monoclinic SrWO$_4$ (C2/c), Pt dopant on a W site, 1 in 4
functional: DFT-PBEsol
total spin magnetic moment of the cell: 2 μ_B
largest on-site spin moment: 0.561 μ_B